DFT results

1. CrSbS<sub>2</sub> (space group P2<sub>1</sub>/m, monoclinic): DFT (r2SCAN) (remark: has imaginary modes; without LO-TO splitting) ω<sub>max</sub>(Γ) 360 cm⁻¹
2. Ba<sub>3</sub>P<sub>6</sub>O<sub>6</sub>N<sub>8</sub> (space group P-3, trigonal): DFT (r2SCAN) (remark: without LO-TO splitting) ω<sub>max</sub>(Γ) 1227 cm⁻¹
3. KSnPS4 (space group P21/c): DFT (r2SCAN) (remark: without LO-TO splitting) ω<sub>max</sub>(Γ) 580 cm⁻¹
4. Ag<sub>3</sub>TaSe<sub>3</sub>S (space group R3m, rhombohedral): r²SCAN+rVV10 (remark: without LO-TO splitting) ω<sub>max</sub>(Γ) 381 cm⁻¹
5. Zr<sub>3</sub>O (space group P6<sub>3</sub>22, hexagonal): DFT (r2SCAN) (remark: without LO-TO splitting) ω<sub>max</sub>(Γ) 425 cm⁻¹
6. MgTiNi<sub>2</sub>Sb<sub>2</sub> (space group I-42d, tetragonal): DFT (r2SCAN) (remark: without LO-TO splitting) ω<sub>max</sub>(Γ) 279 cm⁻¹
7. MnSO4 (space group Cmcm): r²SCAN+U (remark: without LO-TO splitting) ω<sub>max</sub>(Γ) 1240 cm⁻¹
8. barium orthothiophosphate (Ba<sub>3</sub>P<sub>2</sub>S<sub>8</sub>) (space group R-3m, rhombohedral): r²SCAN+rVV10 (remark: has imaginary modes; without LO-TO splitting) ω<sub>max</sub>(Γ) 571 cm⁻¹